Calculated properties

DFT (LDA) run on Nb4CoP (P4/mcc) finished: average DOS within approximately ±0.4 eV of the Fermi level = 0.923 states/eV per atom
PET-OMat-S+D3(BJ) (machine-learned potential) run on Al2PAs (R3m) (remark: without LO-TO splitting) finished: top zone-centre optical mode = 425 cm⁻¹
PET-OMat-S (machine-learned potential) run on AlGaIn₂N₄ (I4̄, no. 82) finished: volume = 13 Å³/atom
CHGNet 0.3.0 (machine-learned potential) run on OsSbSe (P2₁/c, no. 14), biaxial ε_∥ = +1.6%, (001) plane finished: strain energy = 4.079 meV per atom, average of the two in-plane principal stresses (tension taken as positive) = 2.024 GPa
DFT-PBEsol run on HfZrO₄ (hafnium zirconate) (Pc, no. 7), P = 12 GPa finished: calculated min. direct gap = 4.384 eV
optB88-vdW run on NbNaO₂ (P6₃/mmc, no. 194) finished: calculated energy band gap = 1.4 eV
WC run on SnGe₂Te₃ (P3̄m1, no. 164), biaxial ε_∥ = +1%, (0001) plane (remark: doubtful: the gap is so narrow that the bands may be crossed or inverted) finished: calculated min. direct gap = 0.145 eV
DFT-PBE run on GaTlSeTe (Fmmm, no. 69), under uniaxial strain of -1% in the [100] direction finished: cell parameter a = 6.673 angstrom, cell length b = 11.86 angstrom, lattice parameter c = 12.12 angstrom, density = 6.661 g/cm^3, avg. NN distance r_NN = 2.740 angstrom, d_min(Tl–first shell) = 3.336 angstrom
r2SCAN+D3(BJ)-ATM run on 2H-tantalum disulphide finished: frequency of the lowest Γ-point optical mode (negative values denote imaginary frequencies) = 19.24 cm⁻¹
DFT-PBE run on PdLiKBr₄ (Pmmm, no. 47) finished: enthalpy of formation = -1.1 eV per atom
r2SCAN+SOC run on HfGeSi (Fdd2, no. 43) finished: average DOS within approximately ±0.2 eV of the Fermi level = 0.284 states/eV per atom
PBE+U run on MnTlCs₂F₆ (R3̄m, no. 166) finished: magnetic moment = 0.4 Bohr magnetons per atom